With r2SCAN, we obtain for Nb migration by the vacancy mechanism in fluorite-type CoSi2 (Fm-3m) (path: the lowest for long-range travel, on Co's site, paired with a vacancy of Co) (remark: not checked against measurements) a migration energy ΔEm of 2.59 eV. Calculations on gaseous CdI2 in the saturated vapor over solid CdI2 (layered structure, space group P-3m1, 1 formula unit per primitive cell) with PBE0-D4//rev-vdW-DF2 (remark: the same calculation in rev-vdW-DF2 missed its lab check on differences between like compounds; melting and decomposition are ignored) yield a mol. frac. at temp. where VP is 1 Torr of 1. Calculations on Cl substituting for Si at the coincidence interface of Si-terminated NiSi2(111) with Ti-terminated TiN(111) (area per solute 0.88 nm², supercell with 7:12 surface cells, rotation angle 10.9°, in-plane strains in TiN of -2.8% and -2.8%) with r2SCAN (remark: this method missed its lab check; an idealized interface, with no sites tried inside the TiN; the conductor would break within itself first) yield a Δ(2γ_int) per solute atom in the Rice-Wang model, solute on the NiSi2 fracture surface (negative = embrittling) of -1.54 eV and a solute-induced change in the work of separation per unit area, with the solute left on the NiSi2 fracture surface of -0.28 J m-2. With ωB97M-V/SMD//B3LYP-D4 with no outer waters, we obtain for the aqueous conversion of [Sb(HPO4)(OH)2(H2O)]⁻ (seesaw, singlet, ligand bound by 1 phosphoryl O, protonated at phosphoryl O) to [Sb(H2PO4)(OH)3]⁻ (seesaw, singlet, ligand bound by 1 phosphoryl O, protonated at phosphoryl O ×2) (balanced by liquid water; ligand, in any protonation state: phosphate) (remark: not checked against measurements) a standard Gibbs free energy change at 25 °C of -2.0 kJ/mol. Calculations on a Hf atom (in AlCl3HHfO2; bonded to O and 3 Cl, and to O of the surface) of the adsorbed product of the step Al-O-H* + HfCl4 → Al-O-HfCl3* + HCl (earlier: AlMe3 monomer binds at O-H and loses Me as CH4, then H2O replaces the grafted group's Me with OH, releasing CH4 (twice)) on α-cristobalite SiO2(101) with 4.9 Q³ silanols/nm² (coverage = 0.61/nm2) with HSE06 ΔSCF on r2SCAN+rVV10 geometries (remark: its lab check passed, but had no case like this; its calibration, in a metal, may not carry over; the product may have lower forms; less sure for a transition metal in a compound) yield a Hf 4f7/2 core-level binding energy (CLBE, from the surface's pre-adsorption vacuum level, aligned to one measured peak) of 22.90 eV. With transition-state theory on r2SCAN+rVV10, we obtain for the reaction O-H* + RuCpEt(CO)2 → O-Ru(C5H5)(CO)2* + C2H6 (RuCpEt(CO)2 = dicarbonyl(cyclopentadienyl)(ethyl)ruthenium) on Cu2O(100) model of the Cu native oxide, with 5.6 bridging OH sites per nm² (supercell area 1.43 nm², p_gas = 10 Pa) (remark: this method missed its lab check on sticking probabilities; with estimated vibrations) a log10 of the frequency factor for reaction of the adsorbed molecule in s⁻¹ at 250 °C of 12.0 and a lg(k/s⁻¹) for the reaction starting from the adsorbed state, 250 °C of -4.0. With a mean-field microkinetic model on RPBE//rev-vdW-DF2 (worse than guessing on published processes), we obtain for two-step thermal ALD of TiSi2 (TiBr4 → SiH2Cl2) on the Si-terminated (021) face of C49-TiSi2 (axis convention a < c < b) (doses: 10 Pa for 2 s then 100 Pa for 10 s, with 5 s purges) (remark: this model missed its lab check; no growth of TiSi2; that may be false, as this functional puts deposition too far uphill) a net Si growth per cycle at 100 °C of 0.00 atoms/nm², a net Ti growth per cycle at 100 °C of 0.00 atoms/nm², a net Si growth per cycle at 200 °C of 0.00 atoms/nm², a net Ti growth per cycle at 200 °C of 0.00 atoms/nm², a net Si growth per cycle at 300 °C of 0.00 atoms/nm² and a net Ti growth per cycle at 300 °C of 0.00 atoms/nm². With r2SCAN+rVV10, we obtain for the ligand transfer F* + AlCl(CH3)2 → CH3* + AlFCl(CH3), which hands CH3 to a top Y atom (originally bonded to 8 F) on (010) facet of YF3 (1.66 nm² supercell) a zero-point vibrational energy correction to the barrier from the adsorbed state of -0.03 eV, a ZPE correction to the transition-state energy (vs. separated reactants) of 0.01 eV, a ZPE correction to the adsorption energy before reaction of 0.05 eV and a zero-point vibrational energy correction to the overall reaction energy, separated reactants to separated products of -0.01 eV.